DFT results

HfZrInAl (space group P4mm), Ge on the Al site (Ge_Al), sublattice concentration 1/8 by r2SCAN => unit-cell edge length a 3.058 Å, cell parameter along the c axis 8.646 Å, ⟨d⟩ from the doped site to its 12 NNs 2.989 Å, ΔV/V (per-atom volumes) -0.254 %
WC-type molybdenum mononitride, Sb on the Mo site (Sb_Mo), with 12.5% antimony by HSE06 => N(E) within ~0.4 eV of E_F 0.361 states/eV per atom
AmAs (space group Fm-3m) by r2SCAN => net spin moment 3.01 μ_B/atom
Sc5Sb2As2S (space group Imm2) by PBEsol => N(E) within ~0.4 eV of E_F 0.269 states/eV per atom, mixing energy relative to Sc5As4S and Sc5Sb4S in the Immm structure 33.91 meV/atom
Mg6W3O14N (space group Cm), pair in the middle configuration by r2SCAN+D3(BJ) (remark: doubtful: it includes the strain energy of another functional's geometry) => pair interaction energy E_int (negative values indicate attraction) -0.753 eV
ZrMnPt2 (space group P4/mmm) by optB88-vdW => N(E) within ~0.4 eV of E_F 0.590 states/eV per atom, spin polarization near the Fermi level -78.79 %, maximum local spin moment 2.986 Bohr magnetons
wolframite-type scandium orthotantalate, Al on the Ta site (Al_Ta), sublattice concentration 1/4 by AK13 => net magnetic moment of the simulation cell (spin only) 2 Bohr magnetons, maximum local spin moment 0.725 Bohr magnetons
Sc2Ni12P7 (space group P-6), neutral Sc monovacancy (V_Sc) (18-fold site), cell size N_atoms = 42 by r2SCAN => mean radial shift ⟨Δr⟩ of the defect's first neighbours (negative if inward) -0.007 Å, largest displacement of a host atom 0.024 Å
TiCr2 (space group Fd-3m) by rev-vdW-DF2 => N(E) within ~0.4 eV of E_F 0.709 states/eV per atom
BaGaGeH(11-20) surface (space group P3m1), 10.8-Å-thick slab by HSE06 => VBM depth below vacuum 3.79 eV
L21 TiCo2Al, Nb on the Al site (Nb_Al), with 25% niobium by PBEsol+SOC => N(E) within ~0.4 eV of E_F 0.840 states/eV per atom, net magnetic moment of the simulation cell (spin only) 5.376 Bohr magnetons, maximum local spin moment 0.736 Bohr magnetons, largest absolute orbital contribution to an atom's magnetic moment 0.024 Bohr magnetons
BaSr3Bi2S (space group I4mm) by AM05 => direction-averaged hole mass m_h (harmonic mean) 0.191 mₑ, maximum phonon frequency at Γ (simulation cell) 325.3 cm⁻¹
Ba2CuZn (space group Amm2) by v2-sregTM => N(E) within ~0.2 eV of E_F 0.856 states/eV per atom, average Fermi velocity 3.246 10⁵ m/s
LaNi4In6(001) surface (space group I-42m), 4.7-Å-thick slab by r2SCAN => avg. NN distance r_NN 2.574 Å, film thickness measured between the outermost atomic centers 4.080 Å, minimum nearest-neighbour distance 2.468 Å
Ag8Cu (space group P-31m), (0001) surface, 13.9 Å film by HSE06 (remark: doubtful: it includes the strain energy of another functional's geometry) => E_surf 0.80 J/m2
MgV4S8 (space group F-43m), P on the S site (P_S) (4-fold site), sublattice concentration 1/32 by r2SCAN => unit-cell edge length a 9.873 Å, ⟨d⟩ from the doped site to its 4 NNs 2.470 Å, ΔV/V (per-atom volumes) 0.129 %